## IrCoNiSi₆ (I4mm), at 12 GPa
DFT (PBE) results
length of lattice vector a: 3.764 Å
c: 16.56 Å
density: 6.769 g/cc
average nearest-neighbor distance ⟨d_NN⟩: 2.301 Å
shortest Ir–neighbor distance in the first coordination shell: 2.408 Å
distance from iridium to the furthest atom in its first coordination sphere: 2.437 Å

## ordered Sn₀.₃₇₅Si₀.₆₂₅ (Cm)
LAK results
density of states N(E) averaged over approximately E_F ± 0.4 eV: 0.071 states/eV per atom